Computed values

HfSn3 [Pmma] by r2SCAN => net magnetization 0.00 μB/atom
LaTi4Pd2 [Pmmn] by r2SCAN => cell volume per atom 19.2 Å^3/atom
ScCr2Co [F-43m] by r2SCAN => volumetric mass density 5.80 g/cm^3, formation energy with respect to competing phases 234 meV/atom, cohesive energy 3.85 eV/atom, DOS at the Fermi level 0.78 per eV per atom
orthorhombic Ag₂HfGeO₅ [Pnma, #62] by r2SCAN => cell volume per atom 12.2 Å^3/atom